First-principles data

When Zn3GeN (No. 221) is calculated with PET-MAD-S 1.6 (machine-learned potential), the volume is 14.1 Å³/atom.
We ran PBEsol on Pd2Co3In3 (No. 189) and found that its volume is 16.0 Å³/atom.